DFT results

crystal, case, theory, remark, result
"amorphous SiOC (9 at.% C, no H, modeled as Si₄₂C₁₀O₆₄)", "reaction Si-C + HF → Si-F + H-C of one molecule with one Si-C bond, at one 1.97 Å bond picked for a low transition state, with the attacked Si bonded to 2 O and 2 C, and the leaving C to 4 Si at angles of 84°, 104° and 129° to the bond, in the product", r2SCAN+rVV10, the glass is a bond-switching model, Si–C distance (attacked atom to leaving atom) 3.16 Å; Si···F separation of the attacked centre and the guest molecule's F 1.63 Å; distance between the F of the molecule and the transferred H 1.63 Å; distance of the transferred hydrogen atom from the leaving carbon atom 1.09 Å
"hydrogenated amorphous silicon carbide (a-SiC:H, 42 at.% H, Si₄₀C₄₄H₆₀ cell)", "reaction Si-C + H2 → Si-H + H-C of one molecule with one Si-C bond, at one 1.97 Å bond picked for a low transition state, with the attacked Si bonded to 3 C and 1 Si, and the leaving C to 2 H and 2 Si at angles of 103°, 110° and 130° to the bond, with the molecule beside it, before it reacts", r2SCAN+rVV10, the glass is a bond-switching model, Si–C distance (attacked atom to leaving atom) 1.96 Å; d(Si–H) between the attacked atom and the attacking atom from the molecule 2.37 Å; interatomic distance between the reacting molecule's attacking H and the migrating H 0.75 Å; distance of the transferred hydrogen atom from the leaving carbon atom 2.69 Å
methylated silica glass (SiCOH) with three Si atoms per methyl group (simulation cell Si₃₀C₁₀O₅₅H₃₀), "reaction Si-CH3 + H2O → Si-OH + CH4 of one molecule with one Si-CH3 bond, at one 1.83 Å bond picked as typical, with the attacked Si bonded to O at 1.61, O at 1.63, O at 1.65 and C at 1.83 Å, and the leaving C to 3 H and 1 Si at angles of 110°, 111° and 112° to the bond, with the molecule beside it, before it reacts", r2SCAN+rVV10, the glass is a bond-switching model, Si–C distance (attacked atom to leaving atom) 1.83 Å; Si···O separation of the attacked centre and the guest molecule's O 4.93 Å; distance between the O of the molecule and the transferred H 0.97 Å; distance of the transferred hydrogen atom from the leaving carbon atom 4.63 Å
OSG network (SiCOH) of composition Si₂₇C₁₈O₄₅H₅₄ with 1.5 silicon atoms per CH3 group, "reaction Si-CH3 + H2S → Si-SH + CH4 of one molecule with one Si-CH3 bond, at one 1.84 Å bond picked for a low product, with the attacked Si bonded to 3 O and 1 C, and the leaving C to 3 H and 1 Si at angles of 110°, 111° and 111° to the bond, with the molecule beside it, before it reacts", r2SCAN+rVV10, the glass is a bond-switching model, Si–C distance (attacked atom to leaving atom) 1.84 Å; Si···S separation of the attacked centre and the guest molecule's S 5.97 Å; distance between the S of the molecule and the transferred H 1.34 Å; distance of the transferred hydrogen atom from the leaving carbon atom 3.69 Å
CH₂-bridged OSG (SiCOH) with CH₂ at 25% of the bridging sites (modeled as Si₃₂C₁₆O₄₈H₃₂), "reaction Si-C + HF → Si-F + H-C of one molecule with one Si-C bond, at one 1.86 Å bond picked as typical, with the attacked Si bonded to 2 O and 2 C, and the leaving C to 2 H and 2 Si at angles of 107°, 110° and 115° to the bond, with the molecule beside it, before it reacts", r2SCAN+rVV10, the glass is a bond-switching model, Si–C distance (attacked atom to leaving atom) 1.86 Å; Si···F separation of the attacked centre and the guest molecule's F 4.58 Å; distance between the F of the molecule and the transferred H 0.97 Å; distance of the transferred hydrogen atom from the leaving carbon atom 2.98 Å
hydrogenated amorphous silicon carbonitride (SiCN:H) with 39% H (modelled as Si36N22C28H54), "reaction Si-C + H2O → Si-OH + H-C of one molecule with one Si-C bond, at one 1.92 Å bond picked for a low transition state, with the attacked Si bonded to 2 N and 2 C, and the leaving C to 1 H and 3 Si at angles of 93°, 102° and 146° to the bond, with the molecule beside it, before it reacts", r2SCAN+rVV10, the glass is a bond-switching model, Si–C distance (attacked atom to leaving atom) 1.93 Å; Si···O separation of the attacked centre and the guest molecule's O 4.22 Å; distance between the O of the molecule and the transferred H 0.97 Å; distance of the transferred hydrogen atom from the leaving carbon atom 5.05 Å
carbon-doped oxide (SiCOH) with one CH3 per Si (amorphous Si₂₂C₂₂O₃₃H₆₆ model), "reaction Si-CH3 + H2O → Si-OH + CH4 of one molecule with one Si-CH3 bond, at one 1.84 Å bond picked as typical, with the attacked Si bonded to 3 O and 1 C, and the leaving C to 3 H and 1 Si at angles of 109°, 112° and 112° to the bond, with the molecule beside it, before it reacts", r2SCAN+rVV10, the glass is a bond-switching model, Si–C distance (attacked atom to leaving atom) 1.84 Å; Si···O separation of the attacked centre and the guest molecule's O 3.15 Å; distance between the O of the molecule and the transferred H 0.97 Å; distance of the transferred hydrogen atom from the leaving carbon atom 3.25 Å
"H-containing amorphous SiOCN (11 at.% H, simulated as Si₄₀O₄₀N₁₈C₁₀H₁₄)", "reaction Si-C + H2O → Si-OH + H-C of one molecule with one Si-C bond, at one 1.88 Å bond picked as typical, with the attacked Si bonded to 2 O, 1 N and 1 C, and the leaving C to 2 H and 2 Si at angles of 106°, 106° and 129° to the bond, in the product", r2SCAN+rVV10, the glass is a bond-switching model, Si–C distance (attacked atom to leaving atom) 2.80 Å; Si···O separation of the attacked centre and the guest molecule's O 1.64 Å; distance between the O of the molecule and the transferred H 2.01 Å; distance of the transferred hydrogen atom from the leaving carbon atom 1.08 Å